With transition-state theory on PBE0-D3(BJ) with Lindemann falloff, we obtain for the gas-phase reaction Al(EtCp)(CH3)2 → Al(cyclo[C(CH2CH2)CHCHCHCH])(CH3) + CH4 (remark: the same calculation in ωB97M-V missed its lab check on main-group rates) a log10 of the first-order rate constant in s⁻¹ at 300 °C under 100 Pa of N₂ of -5.5. With B3LYP-D4/C-PCM with no outer waters, we obtain for aqueous [Ti(C6H5O7)(OH)2(H2O)]⁻ (distorted octahedral, singlet, ligand bound by 1 alcohol O and 2 carboxyl O, protonated at carboxyl O; ligand, in any protonation state: citrate) a bond length r(O-H) at the H bearing the most positive charge of 0.971 Å, a vibrational ZPE of 441.8 kJ/mol and a CN(Ti) of 6.